{"formula": "β-Si3N4(0001) with 6.0 OH and 6.0 NH per nm², carrying the product of O-H* + Mo(NMe2)4 → O-Mo(NMe2)3* + HNMe2", "case": "reaction Mo(NMe2)3* + H2 → MoH(NMe2)2* + HNMe2, 1.50 nm² cell", "xc": "rev-vdW-DF2//r2SCAN+rVV10", "remark": "not checked against measurements; the precursor's own reaction is doubtful; the slab has a lower form", "ETS − E(separated reactants) [eV]": 1.08, "ΔE, separated reactants → adsorbed products [eV]": 0.35, "energy of the separated products relative to the separated reactants [eV]": 0.80, "energy of desorption of the volatile product [eV]": 0.45}